## L11 PdAg (R-3m)
DFT (PBEsol) results
resistivity ρ at 300 K: 2.8 micro-ohm cm

## cubic RuAl2 (Fm-3m, #225)
SevenNet-l3i5 (machine-learned potential) results
lowest zone-centre optic mode frequency (negative when imaginary): 240.7 cm^-1

## trigonal MgIn2SnO6 (P-3m1, #164)
r2SCAN+D3(BJ) results
remark: without LO-TO splitting
highest phonon wavenumber at q = 0 (without LO–TO splitting): 697 cm^-1

## Zn2C (P63/mmc)
PET-MAD-S 1.6 (machine-learned potential) results
elastic constant C11: 209.7 GPa
elastic constant C12: 29.73 GPa
elastic constant C13: 53.07 GPa
elastic constant C33: 132.7 GPa
elastic constant C44: -6.52 GPa